DFT results

According to hybrid DFT (HSE06), the (010) surface of WHg2TlF6 [Immm] (7.8 Å film) has a work function of 4.0 eV. According to hybrid DFT (HSE06), the L21 FeCo2Ga (1 1 0) surface (slab thickness = 4.0 Å) has a density of states within about 0.2 eV of the Fermi level of 0.321 states/eV per atom, a spin polarisation near the Fermi level of 5.68 % and a largest spin moment on one atom of 3.221 μB. At the DFT (PBEsol) level, the AgAl (1 0 0) surface [P4/mmm, tetragonal] (slab thickness = 12.8 Å) shows a density of states within about 0.2 eV of the Fermi level of 0.318 states/eV per atom. According to hybrid DFT (HSE06), the (100) surface of SrCuNiP2 [I-4m2] (10.0 Å film) (remark: doubtful) has a work function of 3.4 eV.